{"formula": "Ta3Nb2W4", "sg": "C2/m", "xc": "DFT-r2SCAN", "d_NN(W–W) [Å]": 2.73, "d_NN(Nb–Nb) [Å]": 2.76, "minimum Ta–W interatomic distance [Å]": 2.77, "minimum Ta–Nb interatomic distance [Å]": 2.81}
{"formula": "AgCs2Cl5", "sg": "I4mm", "xc": "r2SCAN+rVV10", "valence-band separation E_v1 − E_v2 [eV]": 0.25}
{"formula": "NpGa2InCl6", "sg": "R3", "xc": "r2SCAN+rVV10", "Np spin moment magnitude (with SOC) [μB]": 3.54, "total spin magnetic moment with spin-orbit coupling [μB per formula unit]": 3.88}
{"formula": "Al2Ge2O7", "sg": "P21/c", "xc": "DFT-r2SCAN", "electron band mass [m0]": 0.40}
{"formula": "AgPdYLa", "sg": "F-43m", "xc": "DFT-r2SCAN", "5d orbital population per La atom (occupied states)": 2.4, "La 5d-band center vs. E_F (occupied states) [eV]": -2.02, "4f orbital population per La atom (occupied states)": 0.2, "La 4f-band center vs. E_F (occupied states) [eV]": -2.01, "4d orbital population per Y atom (occupied states)": 1.8, "Y 4d-band center vs. E_F (occupied states) [eV]": -2.02}
{"formula": "InPt3Nb12", "sg": "Pmmm", "xc": "DFT-r2SCAN", "plasma frequency [eV]": 2.37, "root-mean-square Fermi velocity [×10⁵ m/s]": 1.80, "ρ_0 × λ [×10⁻¹⁶ Ω m²]": 17.9, "minimum plasma frequency [eV]": 2.10, "ħω_p (max) [eV]": 2.69, "resistivity–mean free path product along the best axis [×10⁻¹⁶ Ω m²]": 15.1}
{"formula": "ZnBiF5", "sg": "C2/c", "xc": "DFT-r2SCAN", "6s orbital population per Bi atom (occupied states)": 1.9, "DOS-weighted average of E − E_VBM over occupied Bi 6s states [eV]": -7.35, "6p orbital population per Bi atom (occupied states)": 0.9, "DOS-weighted average of E − E_VBM over occupied Bi 6p states [eV]": -4.39, "3d orbital population per Zn atom (occupied states)": 9.9, "DOS-weighted average of E − E_VBM over occupied Zn 3d states [eV]": -3.66}
{"formula": "CuPt14W", "sg": "P4/mmm", "xc": "DFT-r2SCAN", "plasma frequency [eV]": 4.51, "root-mean-square Fermi velocity [×10⁵ m/s]": 3.20, "ρ_0 × λ [×10⁻¹⁶ Ω m²]": 8.98, "minimum plasma frequency [eV]": 3.72, "ħω_p (max) [eV]": 4.85, "resistivity–mean free path product along the best axis [×10⁻¹⁶ Ω m²]": 8.17}
{"formula": "InNi2Ho2", "sg": "P4/mbm", "xc": "DFT-r2SCAN", "plasma frequency [eV]": 3.92, "root-mean-square Fermi velocity [×10⁵ m/s]": 4.49, "ρ_0 × λ [×10⁻¹⁶ Ω m²]": 15.7, "minimum plasma frequency [eV]": 3.58, "ħω_p (max) [eV]": 4.52, "resistivity–mean free path product along the best axis [×10⁻¹⁶ Ω m²]": 12.5}
{"formula": "Rh2YCa", "sg": "Fm-3m", "xc": "DFT-r2SCAN", "calculated band gap E_g [eV]": 0.0}
{"formula": "Tl3Sr2PaS6", "sg": "C2/m", "xc": "r2SCAN+rVV10", "compression modulus [GPa]": 42}
{"formula": "Zn4Ni15Sc", "sg": "P4/mmm", "xc": "DFT-r2SCAN", "ρλ along the worst axis [×10⁻¹⁶ Ω m²]": 26.1, "charge-current spin polarization P_j [%]": 24}
{"formula": "chromium trioxide", "sg": "Pnma", "xc": "r2SCAN+rVV10", "hole effective mass along b [m0]": 1.5, "hole effective mass along c [m0]": 4.5, "m_h* (∥ a) [m0]": 35}
{"formula": "BaMg2PdZn", "sg": "P4/mmm", "xc": "DFT-r2SCAN", "mean atomic volume [Å3/atom]": 26}
{"formula": "AgSn2P3O12", "sg": "R-3", "xc": "DFT-HSE06", "calculated band gap E_g [eV]": 4.5}
{"formula": "RhTi6As2", "sg": "P-62m", "xc": "DFT-r2SCAN", "real permittivity ε′ at 633 nm": -3.4, "imaginary permittivity ε″ at 633 nm": 25}
{"formula": "InMg23Ba6", "sg": "Fm-3m", "xc": "DFT-r2SCAN", "E_form [eV per atom]": -0.1}
{"formula": "C34H28N4", "sg": "C2/m", "xc": "r2SCAN+rVV10", "E_form [eV per atom]": 0.0}
{"formula": "C6H15BrN2O4", "sg": "P21", "xc": "r2SCAN+rVV10", "rate of change of the band gap with pressure [meV/GPa]": 48.1, "calculated volumetric deformation potential of the energy gap [eV]": -0.65, "calculated volume deformation potential of the minimum direct band gap [eV]": -0.73, "hydrostatic bulk modulus [GPa]": 13.5}
{"formula": "VTa3O8", "sg": "Cm", "xc": "r2SCAN+U", "E_form [eV per atom]": -2.9}
{"formula": "Pu2SrCs2O7", "sg": "Aem2", "xc": "r2SCAN+U", "average QTAIM charge of Cs [e]": 0.84, "average QTAIM charge of Sr [e]": 1.64, "average QTAIM charge of Pu [e]": 2.58, "average QTAIM charge of O [e]": -1.21}
{"formula": "Ta2Hf", "sg": "P63/mmc", "xc": "DFT-r2SCAN", "unscreened Drude plasma energy [eV]": 3.20, "unscreened plasma energy (minimum over polarisation directions) [eV]": 2.86, "lowest volume plasmon energy E_p [eV]": 20.32, "total solar absorptance of an opaque surface [%]": 38, "daylight transmittance of a 10 nm film [%]": 16, "width of the energy range where the principal components of Re ε differ in sign [eV]": 0.00}
{"formula": "CsAs4O6I", "sg": "P6/mmm", "xc": "r2SCAN+rVV10", "energy above the convex hull [meV per atom]": 0.0, "cohesive energy [eV per atom]": 4.05, "density [g/cm³]": 4.65, "spin-orbit-corrected formation energy per atom [eV per atom]": -1.420}
{"formula": "Na2Co3O6", "sg": "C2/m", "xc": "r2SCAN+U", "E_form [eV per atom]": -1.4}